## monoclinic hafnium dioxide (space group P2₁/c), Nb replacing Hf complexed with H at an interstitial site, spin magnetic moments of 0 and 1 μB in charge states +2 and +1, respectively, metastable in charge state +1
HSE06 results
remark: the pair isn't bound at some charges; the host also self-traps holes; such values missed their lab check
photoluminescence linewidth at 0 K for recombination of a valence-band hole with the defect in charge state +1: 0.56 eV